Computed values

Re substituting for Nb in GdNbO4 (space group C2/c) (12.5% Re) was studied in DD-RSH-CAM, where its calculated gap between filled and empty levels equals 3.619 eV, its net spin moment of the cell equals 58 μB and its largest spin moment on one atom equals 6.991 μB.

Within DFT-PBEsol, neutral Cd on the Hg site (site 1 of 3) in MgCdHg6S8 (space group P-42m, #111) (32-atom host supercell) is found to have a calculated gap between filled and empty levels of 0.174 eV.

Within DFT (r2SCAN), Sr2PtNiO6 (space group R-3, #148) is found to have a calculated gap between filled and empty levels of 0.077 eV.

Neutral Ga on the Al site in GaAlSe3 (space group R3c, #161) (30-atom host supercell) was studied in WC, where its calculated gap between filled and empty levels equals 0.000 eV.

Substitutional Ti on the In site in thortveitite-type In2Si2O7 (site fraction 1/8) was studied in HISS, where its calculated gap between filled and empty levels equals 3.744 eV, its net spin moment of the cell equals 1 μB and its largest spin moment on one atom equals 0.802 μB.

Within r2SCAN0, neutral Hg on the Cd site in CdHg3S2Te2 (space group R3m, #160) (32-atom host supercell) is found to have a calculated gap between filled and empty levels of 0.073 eV.

A neutral vacancy on the Ba sublattice (3-fold site) in Ba2GeNAs (space group P2_1/m, #11) (40-atom host supercell) was studied in DFT (r2SCAN), where its calculated gap between filled and empty levels equals 0.000 eV.

A neutral H interstitial in Zr2TiSe6 (space group P-3m1) (36-atom cell) was studied in HSE06+D3(BJ), where its calculated gap between filled and empty levels equals 0.000 eV.

Within DFT (LDA), substitutional Ga on the In site (site 2 of 3) in In3Al2PSb4 (space group Cm, #8) (site fraction 1/9) is found to have a calculated gap between filled and empty levels of 0.050 eV.

A neutral vacancy on the Ge sublattice (site 2 of 6) in Ge5Si (space group C2, #5) (48-atom host supercell) was studied in DD-r2SCANH, where its calculated gap between filled and empty levels equals 0.154 eV.

Cs4LiNi5S8 (space group P1, #1) (dopant pair: middle) was studied in hybrid DFT (HSE06), where its calculated gap between filled and empty levels equals 1.375 eV, its net spin moment of the cell equals 2 μB and its largest spin moment on one atom equals 0.904 μB.

Within hybrid DFT (HSE06), substitutional Te on the As site in In4PAsSb2 (space group Amm2, #38) (site fraction 1/4) is found to have a calculated gap between filled and empty levels of 0.000 eV.

Mg substituting for In (next to 1 As and 3 Sb) in InAlAsSb (space group P3m1) (1 in 8) was studied in BEEF-vdW (remark: doubtful: the moment doesn't fit the electron count, so bands are partly filled on this k-mesh), where its calculated gap between filled and empty levels equals 0.000 eV.

Substitutional Br on the Se site in HgGa4As4Se (space group R3m, #160) (site fraction 1/4) was studied in DFT-PBEsol, where its calculated gap between filled and empty levels equals 0.000 eV.

Substitutional Bi on the Cu site in stannite-type Cu2HgSnS4 (site fraction 1/8) was studied in TASK, where its calculated gap between filled and empty levels equals 0.000 eV.

Within hybrid DFT (HSE06), YAuO (space group P4/nmm) is found to have a calculated gap between filled and empty levels of 0.070 eV.

Within DD-r2SCANH, substitutional Cl on the Se site in Li3TaSSe3 (space group R3m, #160) (site fraction 1/12) is found to have a calculated gap between filled and empty levels of 3.023 eV, a net spin moment of the cell of 1 μB and a largest spin moment on one atom of 0.617 μB.

A neutral P vacancy (site 2 of 2) in Al3N2P (space group Cm) (36-atom cell) was studied in DFT-PBEsol, where its calculated gap between filled and empty levels equals 0.071 eV.

Substitutional Si on the Mo site (4-fold site) in β′-MoO3 (site fraction 1/8) was studied in DFT (LDA), where its calculated gap between filled and empty levels equals 0.000 eV.

Within DFT (r2SCAN), AlCo7Si8 (space group P1, #1) (closely spaced dopants) is found to have a calculated gap between filled and empty levels of 0.000 eV.

Ge7Si7C2 (space group Cm, #8) was studied in HISS, where its calculated gap between filled and empty levels equals 0.051 eV.

Substitutional Cl on the S site (next to 1 Cu, 2 Sc and 1 Sn) in ScCuSnS3 (space group Cmc2_1, #36) (dopant: Cl, 16.7%) was studied in hybrid DFT (HSE06), where its calculated gap between filled and empty levels equals 0.000 eV.

P substituting for Te (site 1 of 2) in Cd4HgS3Te2 (space group Cm) (1 in 6) was studied in r2SCAN+D4, where its calculated gap between filled and empty levels equals 0.000 eV.

Neutral N on the Al site (site 2 of 3) in Al6N5P (space group P31m, #157) (36-atom host supercell) was studied in DFT-PBEsol, where its calculated gap between filled and empty levels equals 1.062 eV.